## bare W(110) surface, reaction Hf(OtBu)4 → C16H35HfO4* + H* (by C-H scission; Hf(OtBu)4 = tetrakis(tert-butoxo)hafnium) at a full inhibitor layer of butanethiol (bound by BuSH → C4H9S* + ½ H2; 6.1 per nm²), less one molecule per cell,, A = 1.48 nm², P = 10 Pa
transition-state theory on r2SCAN+rVV10 results
remark: not checked against measurements; the reference layer relaxed to a lower form; with estimated vibrations
Arrhenius activation energy at 250 °C, relative to the adsorbed state: 2.55 eV
log10(ν / s⁻¹) of the reaction out of the adsorbed state at 250 °C: 9.7
log10(k/s⁻¹) from the adsorbed state at 250 °C: -14.9
log k<sub>b</sub> (base 10, backward reaction, s⁻¹) at 250 °C: 7.3
decadic logarithm of the reaction probability per incident molecule at 250 °C: -27.8

## TiN (100), bare, reaction [C4H9S]* + InMe3 → Me* + [C4H9S]InMe2 (InMe3 = trimethylindium) at a full inhibitor layer of butanethiol (bound by BuSH → C4H9S* + ½ H2; 5.6 per nm²), A = 1.78 nm², P = 10 Pa
transition-state theory on r2SCAN+rVV10 results
remark: not checked against measurements; from a constrained structure, not a true saddle; its electronic state is in doubt; the constraint may raise the top; the reference layer relaxed to a lower form; with estimated vibrations
Arrhenius activation energy at 250 °C, relative to the adsorbed state: 1.95 eV
log10(ν / s⁻¹) of the reaction out of the adsorbed state at 250 °C: 11.2
log10(k/s⁻¹) from the adsorbed state at 250 °C: -7.6

## bare Cu(111), reaction Hf(MeCp)2Me2 → C14H19Hf* + H* (by C-H scission; Hf(MeCp)2Me2 = dimethylbis(methylcyclopentadienyl)hafnium) at a full inhibitor layer of butanethiol (bound by BuSH → C4H9S* + ½ H2; 6.1 per nm²), less one molecule per cell,, 1.48 nm² cell, gas at 10 Pa
transition-state theory on r2SCAN+rVV10 results
remark: not checked against measurements; an unconfirmed saddle; with estimated vibrations
Arrhenius activation energy at 250 °C, relative to the adsorbed state: 2.77 eV
log10(ν / s⁻¹) of the reaction out of the adsorbed state at 250 °C: 14.1
log10(k/s⁻¹) from the adsorbed state at 250 °C: -12.6
decadic logarithm of the reaction probability per incident molecule at 250 °C: -25.6

## OH-terminated amorphous HfO<sub>2</sub> (6.7 OH nm⁻²), reaction [C4H9S]* + ZrCp(NMe2)3 → NMe2* + [C4H9S]Zr(C5H5)(NMe2)2 (ZrCp(NMe2)3 = (cyclopentadienyl)tris(dimethylamido)zirconium) at a full inhibitor layer of butanethiol (bound by BuSH + OH* → C4H9S* + H2O; 3.3 per nm²), A = 1.19 nm², P = 10 Pa
transition-state theory on rev-vdW-DF2//r2SCAN+rVV10 results
remark: not checked against measurements; from a constrained structure, not a true saddle; one patch of a glass that a learned potential made; with estimated vibrations
Arrhenius activation energy at 250 °C, relative to the adsorbed state: 1.40 eV
log10(k/s⁻¹) from the adsorbed state at 250 °C: -3.8
log k<sub>b</sub> (base 10, backward reaction, s⁻¹) at 250 °C: 2.9
decadic logarithm of the reaction probability per incident molecule at 250 °C: -17.4

## Si(100)-(2×1) surface with one NH<sub>2</sub> and one H per dimer and all NH<sub>2</sub> groups aligned on one side of the row, reaction Si-H* + RuO4 → Si-(RuO4·H)*, A = 1.18 nm², P = 10 Pa
transition-state theory on optB88-vdW//r2SCAN+rVV10 results
remark: r2SCAN+rVV10 missed its lab check on sticking probabilities; a lower path may exist; a lower, reacted state exists; an electron probably moves on adsorption
Arrhenius activation energy at 250 °C, relative to the adsorbed state: 0.08 eV
log10(k/s⁻¹) from the adsorbed state at 250 °C: 11.3

## bare Ru(0001) surface, reaction Rh(acac)3 → C15H20O6Rh* + H* (by C-H scission; Rh(acac)3 = tris(acetylacetonato)rhodium), A = 1.57 nm², P = 10 Pa
transition-state theory on rev-vdW-DF2//r2SCAN+rVV10 results
remark: this method missed its lab check on sticking probabilities; crowded by its periodic images; the adsorbed molecule has a nearly broken bond; with estimated vibrations
Arrhenius activation energy at 250 °C, relative to the adsorbed state: 0.82 eV
log10(k/s⁻¹) from the adsorbed state at 250 °C: 5.1

## Si0.5Ge0.5(100), with OH on each dimer's Si and H on its Ge, on alternate sides of the row, reaction O-[C3H9Si]* + HfCl4 → O-HfCl3* + [C3H9Si]Cl at a full inhibitor layer of (dimethylamino)trimethylsilane (bound by SiMe3(NMe2) + H* → SiC3H9* + C2H7N; 3.3 per nm²), 1.22 nm² cell, gas at 10 Pa
transition-state theory on rev-vdW-DF2//r2SCAN+rVV10 results
remark: not checked against measurements; a higher saddle may lie on the way; one random arrangement of the alloy; with estimated vibrations
Arrhenius activation energy at 250 °C, relative to the adsorbed state: 2.63 eV
log10(k/s⁻¹) from the adsorbed state at 250 °C: -13.2
log k<sub>b</sub> (base 10, backward reaction, s⁻¹) at 250 °C: 8.2
decadic logarithm of the reaction probability per incident molecule at 250 °C: -27.9

## bare Mo(110) surface, reaction [O]* + Mo(cht)(CO)3 → [O]Mo(cht)(CO)2* + CO (Mo(cht)(CO)3 = tricarbonyl(cycloheptatriene)molybdenum) at a full inhibitor layer of acetic acid (bound by AcOH → C2H3O* + O* + ½ H2; 3.9 per nm²), A = 1.54 nm², P = 10 Pa
transition-state theory on optB88-vdW//r2SCAN+rVV10 results
remark: not checked against measurements; from a constrained structure, not a true saddle; with estimated vibrations
Arrhenius activation energy at 250 °C, relative to the adsorbed state: 1.22 eV
log10(k/s⁻¹) from the adsorbed state at 250 °C: -2.1
decadic logarithm of the reaction probability per incident molecule at 250 °C: -12.2